Density, by material and method

CsCl-type OsAl: calculated: PBEsol 13.43 g/cm³; r2SCAN 13.4 g/cm³; PBE 13.12 g/cm³ | lab: 13.288 g/cm³ (X-ray)
KDyO2 (R-3m): calculated: r2SCAN 6.07 g/cm³; PBEsol 6.149 g/cm³; HSE06 6.04 g/cm³ | lab: 6.01 g/cm³ (α-NaFeO2 type, X-ray density); 5.95 g/cm³ (α-NaFeO2 type, powder, directly measured, not X-ray density)
tetragonal CrB: calculated: PBE 6.25 g/cm³; r2SCAN 6.33 g/cm³; PBEsol 6.417 g/cm³ | lab: 6200 kg/m³, or 6.2 g/cm³ (tetragonal)
Na5B2P3O13 (P21): calculated: r2SCAN 2.71 g/cm³ | lab: 2.68 g/cm³